Simulation summary

compound, symmetry, case, theory, remark, result
orthorhombic SrPbO3, Pnma, "element: O, temperature: 1200, vacancies: 2", "PET-MAD corrected by r2SCAN, by classical dynamics", an upper limit, "log₁₀ Dtr of O (or upper bound) at 1200 K for a vacancy fraction of 2% on its sublattice (classical MD, DFT-corrected potential) -6.23 cm²/s; logarithm of the oxygen ion conductivity (or its upper limit) at 1200 K with 2% vacancies on the oxygen sublattice -0.69 log₁₀ of S/cm"
normal spinel MgAl2O4, -, -, "PET-MAD corrected by r2SCAN, by classical dynamics", an upper limit, "log₁₀ Dtr of O (or upper bound) at 1200 K for a vacancy fraction of 2% on its sublattice (classical MD, DFT-corrected potential) -8.00 cm²/s; logarithm of the oxygen ion conductivity (or its upper limit) at 1200 K with 2% vacancies on the oxygen sublattice -2.27 log₁₀ of S/cm"
LaTaO4, "I4_1/a, #88", "element: O, temperature: 1200, vacancies: 2", "PET-MAD corrected by r2SCAN, by classical dynamics", an upper limit, "log₁₀ Dtr of O (or upper bound) at 1200 K for a vacancy fraction of 2% on its sublattice (classical MD, DFT-corrected potential) -7.15 cm²/s"
Y2WO6, "P-42_1m, #113", "element: O, temperature: 1200, vacancies: 2", "PET-MAD corrected by r2SCAN, by classical dynamics", an upper limit, "log₁₀ Dtr of O (or upper bound) at 1200 K for a vacancy fraction of 2% on its sublattice (classical MD, DFT-corrected potential) -6.64 cm²/s; logarithm of the oxygen ion conductivity (or its upper limit) at 1200 K with 2% vacancies on the oxygen sublattice -1.84 log₁₀ of S/cm"